Calculated properties

## AuSn₂Sb (R3̄m), +3% biaxial strain in the (0001) plane, other dimensions held
DFT-HSE06 results
theoretical band gap: 0.00 eV

## Ba6NaCd2In3 (Immm), +1% biaxial strain in the (010) plane
DFT-HSE06 results
theoretical band gap: 0.00 eV

## Ca₂Hf₃O₈ (C2/m), +1.5% shear strain between [100] and [010]
DFT-HSE06 results
theoretical band gap: 5.82 eV

## ordered RbLiTe₀.₅Se₀.₅ (Imma), -1% uniaxial strain along [001]
DFT-r2SCAN results
theoretical band gap: 2.85 eV

## RbGaCl₃ (C2/m)
DFT-HSE06 results
theoretical band gap: 5.10 eV

## silicon(IV) selenide (I4̄2d)
MS1 results
theoretical band gap: 2.96 eV
observed: SiSe2 (phase not stated): band gap = 2.4 eV

## NaMgHgSb (F-43m)
DFT-HSE06 results
theoretical band gap: 0.51 eV

## ScAl₂N₃ (Immm)
DFT-HSE06 results
theoretical band gap: 2.58 eV